Simulation summary

compound  case  theory  remark  distance from Ba to its nearest atom [Å]
Ba interstitial in carbon-doped oxide (SiCOH) with CH3:Si = 2:3  in the 0 charge state, mean over the most stable site of each cell  DFT (r2SCAN)  this method missed its lab check; the glass is a bond-switching model  2.42
interstitial Ba atom in amorphous hydrogenated silicon carbonitride, a-SiCN:H, containing 39 at.% H  in the +2 charge state, mean over the most stable site of each cell  DFT (r2SCAN)  this method missed its lab check; the glass is a bond-switching model  2.60